## HfPtS4 in P2/m, under uniaxial strain of -1% in the [100] direction
PBE+D3(BJ) results
computed smallest valence-to-conduction band gap at the same k-point: 0.894 eV

## K6Si2O7 in P21/c
mBJ results
computed smallest valence-to-conduction band gap at the same k-point: 6.793 eV

## diopside (calcium magnesium metasilicate)
DFT (PBEsol) results
computed smallest valence-to-conduction band gap at the same k-point: 5.072 eV

## ScLuO3 in P3m1, (0001) in-plane biaxial strain of +3.6%
GW (G0W0@PBE) results
remark: doubtful: the result may have an error that comes from the set-up or the analysis
computed smallest valence-to-conduction band gap at the same k-point: 4.805 eV

## MgCdZnO3 in P3m1
HSE06 hybrid DFT results
computed smallest valence-to-conduction band gap at the same k-point: 1.298 eV

## cadmium sulphide in P63mc
PBE0@PBE results
computed smallest valence-to-conduction band gap at the same k-point: 2.626 eV
measured: CdS (sphalerite, F-43m): band gap 2.4 eV

## ordered WS1.25Se0.75 in P1
GFN1-xTB (tight binding) results
computed smallest valence-to-conduction band gap at the same k-point: 1.876 eV

## CsInCl2 in Cmcm
HSE06@PBE results
computed smallest valence-to-conduction band gap at the same k-point: 2.678 eV